Simulation summary

cubic HfNbAl$_{4}$ (No. 216) was studied in r²SCAN, where its absorptive part of the interband relative permittivity at 0.5 eV equals 66, its absorptive part of the interband relative permittivity at 0.75 eV equals 39, its absorptive part of the interband relative permittivity at 1 eV equals 24, its absorptive part of the interband relative permittivity at 1.25 eV equals 21, its absorptive part of the interband relative permittivity at 1.5 eV equals 21 and its absorptive part of the interband relative permittivity at 2 eV equals 26.
tetragonal La$_{2}$YNi$_{2}$ (No. 127) was studied in r²SCAN, where its absorptive part of the interband relative permittivity at 3 eV equals 13 and its absorptive part of the interband relative permittivity at 5 eV equals 4.4.
Within r²SCAN, La2NiPt (Amm2) is found to have an absorptive part of the interband relative permittivity at 3 eV of 11 and an absorptive part of the interband relative permittivity at 5 eV of 7.9.
Within r²SCAN, tetragonal YRhIn$_{4}$Ga (No. 123) is found to have an absorptive part of the interband relative permittivity at 0.5 eV of 42, an absorptive part of the interband relative permittivity at 0.75 eV of 36, an absorptive part of the interband relative permittivity at 1 eV of 31, an absorptive part of the interband relative permittivity at 1.25 eV of 28, an absorptive part of the interband relative permittivity at 1.5 eV of 30 and an absorptive part of the interband relative permittivity at 2 eV of 25.
rhombohedral SrLa$_{3}$Rh$_{8}$ (No. 160) was studied in r²SCAN, where its absorptive part of the interband relative permittivity at 0.5 eV equals 49, its absorptive part of the interband relative permittivity at 0.75 eV equals 57, its absorptive part of the interband relative permittivity at 1 eV equals 58, its absorptive part of the interband relative permittivity at 1.25 eV equals 45, its absorptive part of the interband relative permittivity at 1.5 eV equals 43 and its absorptive part of the interband relative permittivity at 2 eV equals 21.
rhombohedral Y$_{4}$IrPd$_{2}$ (No. 166) was studied in r²SCAN, where its absorptive part of the interband relative permittivity at 3 eV equals 7.8 and its absorptive part of the interband relative permittivity at 5 eV equals 9.9.
Zn8Si (I4/mmm) was studied in r²SCAN, where its absorptive part of the interband relative permittivity at 0.5 eV equals 144, its absorptive part of the interband relative permittivity at 0.75 eV equals 72, its absorptive part of the interband relative permittivity at 1 eV equals 40, its absorptive part of the interband relative permittivity at 1.25 eV equals 24, its absorptive part of the interband relative permittivity at 1.5 eV equals 15 and its absorptive part of the interband relative permittivity at 2 eV equals 11.
Within r²SCAN, orthorhombic Sr$_{8}$Ag$_{3}$Au$_{2}$ (No. 65) is found to have an absorptive part of the interband relative permittivity at 0.5 eV of 58, an absorptive part of the interband relative permittivity at 0.75 eV of 38, an absorptive part of the interband relative permittivity at 1 eV of 24, an absorptive part of the interband relative permittivity at 1.25 eV of 20, an absorptive part of the interband relative permittivity at 1.5 eV of 16 and an absorptive part of the interband relative permittivity at 2 eV of 5.9.